SiBrN(CH3)2 on (131)-oriented C54 TiSi2 with a mixed Si/Ti terminating layer (crystal axes chosen so that a < b < c) was studied in rev-vdW-DF2 (remark: a pose with a barely broken bond is lower; some starts fell apart, so it may be short-lived), where its d(Si–Br) in the adsorbate equals 2.53 Å.